Calculated properties

According to r2SCAN+rVV10, a W atom (in F4HO2W; bonded to 4 F and O, and to O of the surface) of the adsorbed product of the step O-WF5* + H2O2 → O-WF4(OOH)* + HF (earlier: WF6 binds at O-H and loses F as HF) on α-cristobalite SiO2(101) slab with single (Q3) silanols at a coverage of 4.9 nm⁻² (coverage 0.61 per nm²) (remark: the product may have lower forms) has a distance from W to its nearest bonded F neighbour of 1.85 angstrom, a W-F bond length (max) of 1.92 angstrom, a W–O bond length of 1.86 angstrom, a d(W–O_surf) of 1.84 angstrom and a perpendicular height above the outermost heavy atom of the adsorbate-free substrate of 1.8 angstrom.